Computed values

Ba₈BO₁₅ (space group Cm) was studied in r²SCAN+D4, where its highest spin moment of any atom equals 0.080 μ_B.
Within r2SCAN meta-GGA, Hf substituting for Cu (Hf_Cu) (site 1 of 2) in kesterite CZTSe (space group I-4) (1 in 10) (remark: doubtful) is found to have a ΔE_sub of -0.08 eV.
Within SevenNet-l3i5 (machine-learned potential), Ti₃Mo₃Ge₂Si (space group P-62m) (remark: without LO-TO splitting) is found to have a maximum zone-center phonon frequency (no LO-TO splitting) of 382 cm⁻¹.
Within rev-vdW-DF2, a neutral Cu-on-Pd antisite (8-fold site) in Pd3AgCu2 (space group P4/mmm) (24-atom cell, from the pure elements) (remark: doubtful: it includes the strain energy of another functional's geometry) is found to have a defect formation enthalpy ΔH_f of -0.12 eV.
A neutral S vacancy defect (Vac_S) in SrCaSSe (space group R3m) (28-atom cell) was studied in r2SCAN meta-GGA, where its calculated largest spacing between adjacent energy levels near the Fermi level equals 2.022 eV and its calculated energy of the lowest unoccupied state relative to the highest occupied state equals 0.390 eV.
TaCu₃ (space group P4/mmm) was studied in OFR2, where its average DOS within approximately ±0.4 eV of the Fermi level equals 0.596 states/eV per atom.
Within r²SCAN+SOC, a (110)-oriented LaYRuPd surface (space group F-43m) (9.9 Å film) is found to have an average DOS within approximately ±0.2 eV of the Fermi level of 0.575 states/eV per atom.
Within DFT (PBEsol), Ga substituting for Pt (Ga_Pt) in L10 CoPt (1 in 16) is found to have an average DOS within approximately ±0.4 eV of the Fermi level of 1.186 states/eV per atom, a spin polarization near the Fermi level of -55.81 %, a net spin magnetisation per cell of 34.06 μ_B and a highest spin moment of any atom of 1.834 μ_B.